Computed values

We ran HSE06 hybrid DFT on Ga₂Li₂S₃Se (#5) and found that its volume is 20.8 Å³ per atom.
We ran HSE06 hybrid DFT on CdNaSe₂Tl (#12) and found that its theoretical smallest valence-to-conduction band gap at the same k-point is 1.631 eV.
When AsGaIn₃PSb₂ (#8) (biaxially strained by -1% in the (001) plane) is calculated with HISS, the volume is 28.4 Å³ per atom.
We ran r2SCAN meta-GGA on F₅K₂Sc (#123) (remark: without LO-TO splitting) and found that its highest Γ-point phonon frequency is 563 cm-1.
We ran MACE-MPA-0 (machine-learned potential) on rhombohedral trinickel carbide (biaxially strained by +1.2% in the (0001) plane) and found that its E(ε) − E(0) is 2.613 meV atom⁻¹ and its average in-plane normal stress (+ tensile, − compressive) is 3.496 GPa.
We ran DD-RSH-CAM on HgLi₂S₃SiTe (#8) and found that its theoretical smallest valence-to-conduction band gap at the same k-point is 2.777 eV.
We ran HSE06 hybrid DFT on CGaW₂ (#160) (biaxially strained by +1.2% in the (0001) plane) (remark: without LO-TO splitting) and found that its highest Γ-point phonon frequency is 670 cm-1.
When Ba₂MgRh (#160) is calculated with SG4, the ΔE_f is -0.12 eV per atom.